Calculated properties

We ran optB88-vdW on W2SnSe5Te (Cm) and found that its formation energy is -0.22 eV per atom. When Pb3MgSnTe5 (R3m) is calculated with PET-OMat-S (machine-learned potential), the formation energy is -0.46 eV per atom. When Zr2ZnAl3 (R-3m) is calculated with HSE, the formation energy is -0.57 eV per atom. When HfNbC (R3m) is calculated with GGA-PBEsol, the formation energy is -0.61 eV per atom. We ran GGA-PBEsol on Sn3S2Se (P4/mmm) and found that its formation energy is -0.46 eV per atom. We ran GGA-PBEsol on Rb3AuC4N4 (R3c) and found that its formation energy is -0.13 eV per atom. We ran SevenNet-0 (machine-learned potential) on Mg2Hg5Se2Te5 (R3m) and found that its formation energy is -0.42 eV per atom. When WZr3Si3Ge (Pm) is calculated with r²SCAN, the formation energy is -0.61 eV per atom.